Computed values

According to HSE06-D3(BJ)//r²SCAN+rVV10, the reaction Ru(CO)3(tmm·H)* + H2 → Ru(CO)2(tmm·H)(H2)* + CO on methylated amorphous SiO2 (a model of SiOCH), with 2.8 Si-CH3 and 1.4 OH per nm², carrying the product of O-H* + Ru(tmm)(CO)3 → O-Ru(CO)3(tmm·H)* (1.45 nm² of surface per supercell) (remark: not checked against measurements; a lower path may exist; one patch of a glass that a learned potential made; the precursor's own reaction is doubtful; the slab may have a lower form) has a surface reaction barrier starting from the adsorbed state of 1.51 eV and a transition-state energy referenced to the reactants at infinite separation of 1.43 eV.
According to RPBE//r²SCAN+rVV10, the reaction SiCl4(g) → SiCl3* + Cl* (dissociative adsorption) at the two atoms of one dimer (bare Si and bare Si) on otherwise hydrogen-terminated Si(001) 2x1 surface (slab model with a 2.36 nm² lateral cell) (remark: r2SCAN+rVV10 missed its lab check on barriers) has a barrier height referenced to the adsorbed state of 0.47 eV, an apparent barrier referenced to separated reactants of 0.67 eV, a reverse barrier height E_b,rev of 2.21 eV and an overall reaction barrier, maximum energy rise from any state to a subsequent state of 0.67 eV.